First-principles data

| crystal | system | theory | shortest P_ads–Y_surf bond distance [Å] | maximum adsorption-induced P–H bond length change [Å] |
|---|---|---|---|---|
| PH3 adsorbed on hydroxylated bixbyite Y2O3(111), with 3.1 bridging OH per nm² | coverage 0.52 per nm², intact | r2SCAN+rVV10 | 3.17 | -0.006 |